{"compound": "C", "space_group": "Fd-3m", "system": "S on C's site, charge +1, spin 1/2, about C3v symmetry, nucleus: C with 4 C at 1.54 to 1.56 Å, 2.83 Å from the atom with the most spin, mean of 3 alike", "method": "HSE06", "¹³C hyperfine tensor eigenvalue with the smallest absolute value [MHz]": 11.0, "intermediate-magnitude principal value of the ¹³C hyperfine tensor [MHz]": 11.4, "¹³C hyperfine principal value Azz (largest in magnitude) [MHz]": 13.9, "core contribution to A_iso(¹³C) [MHz]": 0.32}
{"compound": "3C-SiC", "space_group": "F-43m", "system": "vanadium (V, which isn't a vacancy) on Si's site, 3C polytype, charge 0, spin 1/2, about D2d symmetry, nucleus: C with 3 Si at 1.87 to 1.88 Å and 1 V at 1.96 Å, 1.96 Å from the atom with the most spin, mean of 4 alike", "method": "HSE06", "¹³C hyperfine tensor eigenvalue with the smallest absolute value [MHz]": -17.5, "intermediate-magnitude principal value of the ¹³C hyperfine tensor [MHz]": -19.2, "¹³C hyperfine principal value Azz (largest in magnitude) [MHz]": -20.9, "core contribution to A_iso(¹³C) [MHz]": 3.75}